Calculated properties

DFT (PBEsol) predicts that the band of the Si-H stretch of SiH bonded to three Si (2 modes per cell) at the reacting site before the step N-H* + MoO2Cl2 → N-MoO2Cl* + HCl on Si(100)-(2×1), with one NH2 and one H on each dimer, and every NH2 on the same side of the row (1.2 nm² cell) has an intensity-weighted mean harmonic frequency of 2064 1/cm.
r2SCAN+rVV10 gives a gain peak (mostly the antisymmetric C-H stretch of CH3 bonded to N) in the infrared difference spectrum (after less before, reacting groups only, field normal to the surface, 20 cm-1 line width) of the step Hf(NEtMe)4 → Hf(NEtMe)3* + NEtMe* on bare α-quartz SiO2(0001), closed by siloxane bridges (1.4 nm² cell) (remark: such values missed their lab check in r2SCAN+rVV10; the product may have lower forms) a ν̃_harm of 2982 1/cm.
rev-vdW-DF2 predicts that the band of the rock of NH2 bonded to Hf and Si (mixed with the twist of NH2 bonded to Hf and Si; one mode per cell) at the reacting site before the step N-HfCl3* + NH3 → N-HfCl2(NH2)* + HCl (earlier: HfCl4 binds at N-H and loses Cl as HCl) on β-Si3N4(0001) with 6.0 NH2/nm² and 6.0 NH/nm² (cell covering 1.5 square nanometres) (remark: such values missed their lab check in r2SCAN+rVV10; less sure, as it couples to atoms that were held) has a ν̃_harm of 831 1/cm.